Simulation summary

| Formula | Space group | Method | Calculated minimum direct energy gap [eV] |
|---|---|---|---|
| AlNbO4 | I41md | B3PW91 | 3.944 |